Q: What does r2SCAN+U+rVV10 give for ZnV2Cl6 (C2/m)?
A: The magnetic moment is 0.00 μB per atom.

Q: What does DFT-r2SCAN give for VNiNa<sub>2</sub>S<sub>4</sub> (No. 2)?
A: The magnetic moment is 0.00 μB per atom.

Q: What does r2SCAN+rVV10 give for PaAu<sub>2</sub>K<sub>2</sub>Te<sub>4</sub> (No. 12)?
A: The magnetic moment is 0.00 μB per atom.

Task: estimate the DFT-r2SCAN result for PtBa<sub>5</sub> (No. 51).
Answer: magnetic moment 0.08 μB per atom

Task: estimate the DFT-r2SCAN result for MnWTa<sub>4</sub> (No. 123).
Answer: magnetic moment 0.00 μB per atom

Task: estimate the DFT-r2SCAN result for Li2YbNb2O7 (Imm2).
Answer: magnetic moment 0.02 μB per atom

Task: estimate the r2SCAN+rVV10 result for RuHgKBr<sub>6</sub> (No. 149).
Answer: magnetic moment 0.00 μB per atom

Q: What does DFT-r2SCAN give for CrCoTlSe<sub>3</sub> (No. 11)?
A: The magnetic moment is 0.00 μB per atom.

Q: What does DFT-r2SCAN give for Sn<sub>3</sub>Pd<sub>5</sub>Mn (No. 193)?
A: The magnetic moment is 0.46 μB per atom.

Task: estimate the DFT-r2SCAN result for Mg<sub>3</sub>YLa<sub>12</sub> (No. 123).
Answer: magnetic moment 0.00 μB per atom

Q: What does DFT-r2SCAN give for Y<sub>5</sub>Ge<sub>3</sub> (No. 140)?
A: The magnetic moment is 0.11 μB per atom.

Q: What does r2SCAN+U give for TaCrPtO<sub>6</sub> (No. 102)?
A: The magnetic moment is 0.00 μB per atom.